formula; space group; theory; lowest ω_opt(Γ) (< 0 if imaginary) [cm-1]
BeSiAs2; Amm2; PET-OMat-S (machine-learned potential); 78.50